| crystal | space group | theory | remark | bulk over shear modulus | longitudinal sound speed [km/s] | transverse sound speed [km/s] | mean sound speed [km/s] | Debye temperature [K] | minimum lattice thermal conductivity [W/(m K)] |
|---|---|---|---|---|---|---|---|---|---|
| Rh2Sr3O6 | No. 167 | r2SCAN meta-GGA | - | 2.02 | 5.76 | 3.14 | 3.51 | 439 | 1.2 |
| Sn4Mn4La3 | No. 71 | r2SCAN meta-GGA | metallic, and in good metals electrons carry most of the heat | 1.47 | 4.31 | 2.57 | 2.84 | 290 | 0.62 |
| Ga3Cu2Pd | No. 26 | r2SCAN meta-GGA | metallic, and in good metals electrons carry most of the heat | 2.48 | 4.51 | 2.31 | 2.59 | 318 | 0.87 |
| FeSrF4 | No. 140 | r2SCAN+U | - | 2.66 | 5.03 | 2.52 | 2.82 | 343 | 0.93 |